Computed values

At the ωB97M-V//ωB97X-D3(BJ) level, the gas-phase dissociation SiCl(NMe2)⁻ → Si(NMe2)⁻ + Cl (remark: not checked against measurements; a ground state's spin is unsure) shows a dissociation energy at 0 K of 4.69 eV.
At the ωB97M-V//ωB97X-D3(BJ) level, the gas-phase dissociation i-C3F7CN⁺ (much stretched) → (CF3)2CCN⁺ + F (parent molecule: heptafluoroisobutyronitrile) (remark: not checked against measurements; DFT may falsely share the charge between the ion's pieces) shows a dissociation energy at 0 K of 2.76 eV.
At the ωB97M-V//ωB97X-D3(BJ) level, the gas-phase dissociation Mo(NtBu)H2⁻ → Mo(NtBu)H⁻ + H (remark: not checked against measurements; a ground state's spin is unsure) shows a dissociation energy at 0 K of 3.02 eV.
At the ωB97M-V//ωB97X-D3(BJ) level, the AlHBr + H⁺ dissociation channel of isolated AlH₂Br⁺ (remark: not checked against measurements) shows a dissociation energy at 0 K of 6.65 eV.
At the ωB97M-V//ωB97X-D3(BJ) level, the gas-phase dissociation TaCl3(OEt)⁻ → TaCl2(OEt) + Cl⁻ (remark: not checked against measurements; spin-contaminated) shows a dissociation energy at 0 K of 2.26 eV.
At the ωB97M-V//ωB97X-D3(BJ) level, the gas-phase dissociation P(vinyl)⁻ (rearranged) → P⁻ + C2H3 (remark: not checked against measurements) shows a dissociation energy at 0 K of 3.67 eV.
According to ωB97M-V//ωB97X-D3(BJ), the gas-phase dissociation AlCl2(dmae)⁺ → AlCl2 + dmae⁺ (rearranged) (dmae: 2-dimethylaminoethoxo) (remark: not checked against measurements) has a dissociation energy at 0 K of 1.73 eV.
According to ωB97M-V//ωB97X-D3(BJ), the gas-phase dissociation ZnEt2(AsH3)⁺ → ZnEt(AsH3)⁺ + C2H5 (remark: not checked against measurements) has a dissociation energy at 0 K of 0.66 eV.
At the ωB97M-V//ωB97X-D3(BJ) level, gas-phase fragmentation of the SnCl₃I⁻ anion to Cl⁻ and neutral SnCl₂I (remark: not checked against measurements) shows a dissociation energy at 0 K of 2.52 eV.
According to ωB97M-V//ωB97X-D3(BJ), Cl loss from MoO₂Cl(NH₂)⁺ to give MoO₂(NH₂)⁺ in the gas phase (remark: not checked against measurements) has a dissociation energy at 0 K of 2.45 eV.
According to ωB97M-V//ωB97X-D3(BJ), gas-phase fragmentation of the ZrHCl⁻ anion to Cl⁻ and neutral ZrH (remark: not checked against measurements; a ground state's spin is unsure) has a dissociation energy at 0 K of 2.80 eV.
According to ωB97M-V//ωB97X-D3(BJ), the gas-phase dissociation Al(NMe2)3⁻ → Al(NMe2)2⁻ + NMe2 (remark: not checked against measurements; the ion is at best metastable) has a dissociation energy at 0 K of 2.45 eV.
According to ωB97M-V//ωB97X-D3(BJ), the gas-phase dissociation Rh(EtCp)(CO)⁻ → Rh(CO) + EtCp⁻ (remark: not checked against measurements) has a dissociation energy at 0 K of 2.59 eV.
According to ωB97M-V//ωB97X-D3(BJ), the gas-phase dissociation Al(nPr)Cl2⁺ → Al(nPr)Cl⁺ + Cl (remark: not checked against measurements) has a dissociation energy at 0 K of 2.25 eV.
According to ωB97M-V//ωB97X-D3(BJ), the gas-phase dissociation SbCl2(SMe)⁺ → SbCl(SMe) + Cl⁺ (remark: not checked against measurements) has a dissociation energy at 0 K of 7.37 eV.
At the ωB97M-V//ωB97X-D3(BJ) level, the gas-phase dissociation Rh(CO)(CNMe)⁺ → Rh(CNMe) + CO⁺ (CNMe: methyl isocyanide) (remark: not checked against measurements; a ground state's spin is unsure) shows a dissociation energy at 0 K of 9.06 eV.